Compound; Case; Method; Remark; Electric quadrupole interaction constant C_Q(⁶⁷Zn) [MHz]
amorphous InGaZnO4 (cooled at 3 K/ps); Zn atom (bonded to 4 O at 1.91 to 2.03 Å), defect-free, quenched sample 4; HSE06 on r²SCAN geometries; "such values missed their lab check; a learned potential made the glass"; -23.9